DFT results

As3Ge2Li [Imm2], temperature: 300, grain: 50 by Boltzmann equation in PET-MAD, on a structure that the potential relaxed and DFT didn't => average phonon thermal conductivity at 300 K from Boltzmann transport with an ML potential 14.54 W/m·K, phonon thermal conductivity in the direction of highest conductivity at 300 K from Boltzmann transport calculations with an ML potential 18.81 W/m·K, lattice contribution to the thermal conductivity at 300 K, minimized over direction (Boltzmann equation, ML interatomic potential) 12.09 W/m·K, MLIP-based Boltzmann-transport lattice thermal conductivity anisotropy (highest/lowest direction) at 300 K 1.56, MLIP-BTE average κ_lat at 300 K with no isotope scattering 14.90 W/m·K, mean ratio of phonon linewidth to phonon frequency at 300 K from the Boltzmann equation with MLIP force constants 0.9 %
Be2Ru(CN)6 [Immm] by r2SCAN+rVV10 => volumetric mass density 1.63 g/cm3, energy relative to the most stable decomposition products 203 meV per atom, energy of cohesion 6.11 eV atom⁻¹
PdAg2Cd [P4/mmm] by phonons alone in PBEsol, at 300 K => electron λ_mfp(300 K) 38.5 nm
AsBaBiMg [I4/mmm] by r2SCAN+rVV10, for the best-conducting or the mean polarisation => ħω_p of the lowest plasmon (most conductive polarisation or polarisation average) 1.90 eV